Simulation summary

Formula & Space group & System & Method & DC dielectric constant specified in the AMSET settings & Effective polar optical phonon energy ħω_po [meV] \\
\hline
AgZn$_{3}$InS$_{5}$ & P1 & - & phonons at Γ and the response to a field (r2SCAN) & 8.9 & 38 \\
NaAgGa$_{2}$O$_{4}$ & P-3m1 & temperature: 900, bands: hse06, carriers: electrons, doping: 19 & phonons at Γ and the response to a field (r2SCAN) & 10.4 & 68 \\
Ag3AuTe2 & I4132 & - & phonons at Γ and the response to a field (r2SCAN+rVV10) & 25.6 & 10 \\
TlUO2(HSeO3)(SeO3) & P21/c & - & phonons at Γ and the response to a field (r2SCAN) & 11.3 & 30 \\
ScNbNi$_{2}$Ge$_{2}$ & R3m & - & phonons at Γ and the response to a field (r2SCAN) & 24.9 & 36 \\
Li$_{2}$MgSiS$_{4}$ & Pmn2$_{1}$ & - & phonons at Γ and the response to a field (r2SCAN+rVV10) & 6.3 & 54 \\
CdAlSbTe & R3m & - & phonons at Γ and the response to a field (r2SCAN) & 11.4 & 23 \\
InTeS & P2$_{1}$ & temperature: 900, bands: hse06, carriers: electrons, doping: 19 & phonons at Γ and the response to a field (r2SCAN+rVV10) & 11.8 & 14 \\
CuMg$_{2}$GaSe$_{4}$ & I-4 & temperature: 600, bands: hse06, carriers: electrons, doping: 19 & phonons at Γ and the response to a field (r2SCAN) & 8.4 & 36 \\
Mg5SeS4 & I4/mmm & - & phonons at Γ and the response to a field (r2SCAN) & 15.8 & 47 \\
Si2BP & I-42d & - & phonons at Γ and the response to a field (r2SCAN) & 11.8 & 81 \\
GeSe$_{2}$ & Fdd2 & - & phonons at Γ and the response to a field (r2SCAN) & 7.7 & 22 \\
BiTaO$_{4}$ & Pnna & - & phonons at Γ and the response to a field (r2SCAN) & 60.8 & 65 \\
Bi$_{2}$SnS$_{4}$ & R-3m & - & phonons at Γ and the response to a field (r2SCAN+rVV10) & 109.6 & 30 \\
CuAuS & Cmcm & - & phonons at Γ and the response to a field (r2SCAN) & 12.7 & 15 \\
Cu$_{2}$ZnSiSe$_{2}$S$_{2}$ & Pc & temperature: 600, bands: hse06, carriers: holes, doping: 19 & phonons at Γ and the response to a field (r2SCAN) & 9.4 & 33 \\
Cu$_{2}$BeSiTe$_{4}$ & I-42m & - & phonons at Γ and the response to a field (r2SCAN+rVV10) & 11.9 & 41 \\
MgZn7O8 & P3m1 & - & phonons at Γ and the response to a field (r2SCAN) & 8.5 & 71 \\
Cs$_{2}$SiSe$_{3}$ & C2/m & - & phonons at Γ and the response to a field (r2SCAN+rVV10) & 7.0 & 13 \\
Ba$_{3}$ZnO$_{4}$ & R-3c & temperature: 900, bands: hse06, carriers: holes, doping: 19 & phonons at Γ and the response to a field (r2SCAN+rVV10) & 20.7 & 47 \\
Cd$_{2}$ZnS$_{3}$ & Cc & - & phonons at Γ and the response to a field (r2SCAN+rVV10) & 8.9 & 38 \\
Cu$_{2}$ZnSiTeSe$_{3}$ & P1 & temperature: 600, bands: hse06, carriers: electrons, doping: 19 & phonons at Γ and the response to a field (r2SCAN+rVV10) & 11.0 & 30 \\
Th$_{2}$N$_{2}$S & P-3m1 & - & phonons at Γ and the response to a field (r2SCAN+rVV10) & 21.2 & 60 \\
Bi$_{4}$In$_{2}$Se$_{9}$ & P-3c1 & - & phonons at Γ and the response to a field (r2SCAN+rVV10) & 42.9 & 20 \\